Calculated properties

DD-RSH-CAM predicts that cubic AsCa₂O₆Sc in Fm3̄m has a computed min. direct gap of 7.420 eV.

LDA gives monoclinic C₂H₆O₆ in P2₁/c (under an applied pressure of 3 GPa) a CBM effective mass of 3.88 m₀.

HSEsol gives CoPtNi2Si5 in P3m1 a computed energy gap of 0.0 eV.

MGGAC predicts that urea (CH₄N₂O) has a CBM effective mass of 0.76 m₀.

rev-vdW-DF2 gives PbSiP2 in P3m1 (-4.5% biaxial strain in the (0001) plane) a lattice strain Δd/d0 of the (0001) planes of 0.666 %.

PET-OMat-S (machine-learned potential) gives hexagonal BaRh₃Zn₂ in P6/mmm (remark: without LO-TO splitting) a highest optical phonon frequency at Γ of 247 cm⁻¹.

HSE06+D3(BJ) predicts that triclinic CdH₃I₃S in P1 has a computed energy gap of 3.1 eV.

PET-OMAD-S+D3(BJ) (machine-learned potential) predicts that triclinic C₈H₆I₄ in P1̄ (under an applied pressure of 1.5 GPa) has a lowest optical phonon frequency at Γ (imaginary shown as negative) of 42.72 cm⁻¹.

PBEsol predicts that tetragonal CuNi₄Pt₃ in I4/mmm (under an applied pressure of 10 GPa) (remark: doubtful) has a MCA energy (positive for easy-axis anisotropy) of 0.512 meV atom⁻¹ and a magnetocrystalline anisotropy energy density (positive for an easy axis) of 6.894 MJ/m³.

MGGAC predicts that tetragonal C₂CsCu in P4/mmm (cell parameters taken from RbCuC₂) has a computed energy gap of 1.8 eV.

SOGGA gives tetragonal Al₃FeMn₂ in P4/mmm a magnetic moment of 0.0 μB per atom.

MACE-MPA-0+D3(BJ) (machine-learned potential) gives trigonal HgMg₅S₄Te₂ in P3m1 a volume per atom of 26 A^3/atom.

PBEsol+DMFT predicts that monoclinic FeO₆RuSr₂ in C2/m has a largest long-lived d-shell local moment in the paramagnetic state of 4.597 μ_B and a max. instantaneous d moment of 4.637 μ_B.

r²SCAN predicts that tetragonal FeMg₅Pd₄ in P4/mmm has a formation energy per atom of -0.5 eV atom⁻¹.

optPBE-vdW predicts that orthorhombic Ga₃Hf₂ in Cmcm has a density of states within about 0.2 eV of the Fermi energy of 0.350 states/eV per atom.

PBEsol+DMFT gives tetragonal CoInMgZr in P4₂22 a largest long-lived d-shell local moment in the paramagnetic state of 0.166 μ_B, a max. instantaneous d moment of 1.479 μ_B and a m*/m_band of 1.190.